Computed values

Compound & Space group & Method & Remark & Enthalpy of mixing ΔH_mix from the I4/mcm end members SrTiO3 and CaTiO3 [meV/atom] \\
\hline
SrCaTi2O6 & I-42m & HSE06 & doubtful: it includes the strain energy of another functional's geometry & 7.890 \\